Simulation summary

Pd [Fm-3m], Cu substituting for Pd, 1 in 27 / optB88-vdW (remark: doubtful: it includes the strain energy of another functional's geometry) / substitution energy: -0.25 eV
W2MoS5Te [No. 8] / PET-OMAD-S+D3(BJ) (machine-learned potential) / bulk modulus: 75 GPa
InAs, (110) slab, about 13 Å thick / PBE / calculated band gap: 0.49 eV
AlInGa4N6 [Cmm2] / PBEsol (remark: doubtful) / hole mass (harmonic mean over directions): 0.276 m_e
alpha-cristobalite SiO2 [P43212], (001) surface, 5.3 Å film / LDA / ionization energy: 8.22 eV; vs lab value: SiO2 (amorphous): ionisation energy 9.4 eV
MgAl2S4 [No. 166], 2D sheet, 2 layers / LDA / ionization energy: 5.53 eV
Ga2Al2GeO8 [No. 12], neutral point defect V(O) (next to 1 Al and 2 Ga), 39-atom cell / r²SCAN / mean outward shift of the defect site's first shell of neighbours: -0.082 Å / largest shift of a host atom: 0.244 Å
Ti3NiSi4 [No. 6], point defect As(Si) (next to 2 Ni, 3 Si and 4 Ti), 25% As / WC / density of states within about 0.4 eV of the Fermi level: 0.612 states/eV per atom